CsRbSnI6 in P4/nmm / PET-OMat-S (machine-learned potential) (remark: doubtful) / energy relative to the F-43m order: -0.517 meV/atom
AlZnAgPd in P4/nmm, No. 129 / HSE06 (remark: doubtful: it includes the strain energy of another functional's geometry) / energy relative to the F-43m order: -19.72 meV/atom
HfPdAgAl in P42/mmc / r2SCAN (remark: doubtful) / energy relative to the F-43m order: 9.999 meV/atom
SnFeRuZr in P42/mmc, No. 131 / HSE06 (remark: doubtful: it includes the strain energy of another functional's geometry) / energy relative to the F-43m order: 23.57 meV/atom
RhThAs in P-43m, No. 215 / AM05 (remark: doubtful: it includes the strain energy of another functional's geometry) / energy relative to the F-43m order: 563.6 meV/atom
HgSrBaGe in P42/mmc, No. 131 / AM05 (remark: doubtful: it includes the strain energy of another functional's geometry) / energy relative to the F-43m order: 93.12 meV/atom
BaSrZrTaO6 in P4/nmm / HSE06 (remark: doubtful: it includes the strain energy of another functional's geometry) / energy relative to the F-43m order: -3.796 meV/atom
MgLaYAl in P4/nmm / HSE03 (remark: doubtful: it includes the strain energy of another functional's geometry) / energy relative to the F-43m order: 21.66 meV/atom
InFe7CN in P4/nmm, No. 129 / HISS (remark: doubtful: it includes the strain energy of another functional's geometry) / energy relative to the F-43m order: -20.82 meV/atom
InRhFeHf in P-42m, No. 111 / LAK (remark: doubtful: it includes the strain energy of another functional's geometry) / energy relative to the F-43m order: 3.254 meV/atom
AlZnRhIr in P4222, No. 93 / rev-vdW-DF2 (remark: doubtful: it includes the strain energy of another functional's geometry) / energy relative to the F-43m order: 2.178 meV/atom
InRhRuHf in P42/mmc, No. 131 / PBEsol / energy relative to the F-43m order: -3.031 meV/atom